DFT results

When the fluorine–nitrogen complex (F_C–N_i) in 4H-silicon carbide (4H polytype, charge +1, spin 1/2, on the hexagonal site of C, about Cs symmetry, nucleus: F with 1 Si at 1.62 Å, part of the defect, 1.96 Å from the atom with the most spin) is calculated with r2SCAN on HSE06 geometries (remark: a lower, rearranged state exists), the net spin on the atom (in its Voronoi cell) is 0.086 electrons.

We ran DFT-HSE06 on the gold–carbon complex (Au_Si–C_i) in Si (silicon) (charge -2, spin 1/2, about Cs symmetry, nucleus: Si with 1 C at 1.82 Å, 3 Si at 2.34 to 2.49 Å and 1 Au at 2.52 Å, 1.82 Å from the atom with the most spin) and found that its net spin on the atom (in its Voronoi cell) is 0.008 electrons, its net s spin on the atom (in its PAW sphere) is -0.003 electrons, its net p spin on the atom (in its PAW sphere) is -0.011 electrons and its net d spin on the atom (in its PAW sphere) is 0.012 electrons.

When molybdenum on the hafnium site (Mo_Hf) in m-hafnia (charge -1, spin 3/2, about C1 symmetry, nucleus: Hf with 7 O at 2.05 to 2.26 Å, 3.38 Å from the atom with the most spin) is calculated with DFT-HSE06, the net spin on the atom (in its Voronoi cell) is 0.002 electrons and the net d spin on the atom (in its PAW sphere) is 0.002 electrons.

When manganese on the silicon site (Mn_Si) in beta-silicon nitride (charge +1, spin 1, about Cs symmetry, nucleus: Si with 4 N at 1.72 to 1.75 Å, 2.95 Å from the atom with the most spin, mean of 2 alike) is calculated with r2SCAN on HSE06 geometries, the net spin on the atom (in its Voronoi cell) is 0.009 electrons.